Ta₂MnAl₃ [P6₃/mmc, No. 194] | r2SCAN | net magnetization: 0.0 Bohr magnetons per atom
CaCoGe₃ [Pm3̄n, No. 223] | r2SCAN | net magnetization: 0.0 Bohr magnetons per atom
MoIrPd [P2/m] | r2SCAN | net magnetization: 0.0 Bohr magnetons per atom
KMg₃Ti₂Sb₃O₁₅ [P3̄, No. 147] | r²SCAN+rVV10 | net magnetization: 0.0 Bohr magnetons per atom
CaGaAlSiN₄ [P3₁, No. 144] | r2SCAN | net magnetization: 0.0 Bohr magnetons per atom
Ir₃PtSn₄ [P2₁/c, No. 14] | r2SCAN | net magnetization: 0.0 Bohr magnetons per atom
KCa6V4O17 [C2/m] | r²SCAN+U (remark: the magnetic order is undecided) | net magnetization: 0.0 Bohr magnetons per atom
Li₁₁(PO₄)₄ [P2₁/m, No. 11] | r2SCAN (remark: the magnetic order is undecided) | net magnetization: 0.0 Bohr magnetons per atom
Li₃Co₃TaO₇ [R3, No. 146] | HSE06 | net magnetization: 0.0 Bohr magnetons per atom
Ac4AsSe3 [Pm-3m] | r2SCAN | net magnetization: 0.0 Bohr magnetons per atom
La₁₅Cu₁₆PdO₄₈ [Cm, No. 8] | r²SCAN+U (remark: the magnetic order is undecided) | net magnetization: 0.0 Bohr magnetons per atom
Cs₇TlSbTe₄F₂₃ [P1, No. 1] | r²SCAN+rVV10 | net magnetization: 0.0 Bohr magnetons per atom
Ti3TaO3N [P4mm] | r2SCAN | net magnetization: 0.0 Bohr magnetons per atom
Zr₂Sn₂SbTe [P4/nmm, No. 129] | r²SCAN+rVV10 | net magnetization: 0.0 Bohr magnetons per atom
LiMg₄AlV₄O₁₀ [C2/m, No. 12] | r²SCAN+U | net magnetization: 0.0 Bohr magnetons per atom
marcasite-type osmium ditelluride | rev-vdW-DF2 | net magnetization: 0.0 Bohr magnetons per atom
ScNi14Si [P4/mmm] | r2SCAN | net magnetization: 0.5 Bohr magnetons per atom
3R-molybdenum disulphide | HSE06+D3 | net magnetization: 0.0 Bohr magnetons per atom
CuSb [P6₃/mmc, No. 194] | PBEsol | net magnetization: 0.0 Bohr magnetons per atom
magnesium sulfide [P4/m, No. 83] | r2SCAN | net magnetization: 0.0 Bohr magnetons per atom
LuCoO3 perovskite [Pnma] | r2SCAN | net magnetization: 0.0 Bohr magnetons per atom
InGaTeSe [Pnma, No. 62] | r2SCAN | net magnetization: 0.0 Bohr magnetons per atom
ZnAlBO4 [Pnma] | HSE06 | net magnetization: 0.0 Bohr magnetons per atom
alpha-yttrium pyrosilicate | r2SCAN | net magnetization: 0.0 Bohr magnetons per atom
WMoO₆ [P6̄, No. 174] | r²SCAN+U | net magnetization: 0.0 Bohr magnetons per atom
LuMnSi2 [C2/m] | r2SCAN | net magnetization: 0.0 Bohr magnetons per atom
Ru₄Si₇ [R3, No. 146] | r2SCAN | net magnetization: 0.0 Bohr magnetons per atom
ScGaAl2S6 [R3m] | HSE06+D3 | net magnetization: 0.0 Bohr magnetons per atom
In₂TeS₂ [Cm, No. 8] | r²SCAN+rVV10 | net magnetization: 0.0 Bohr magnetons per atom
B₃AsO₆ [Cc, No. 9] | r2SCAN | net magnetization: 0.0 Bohr magnetons per atom
Rb₂MgAlGe₂ [P4̄m2, No. 115] | r2SCAN | net magnetization: 0.0 Bohr magnetons per atom
ScTaW₂C₄ [P6₃mc, No. 186] | PBEsol | net magnetization: 0.0 Bohr magnetons per atom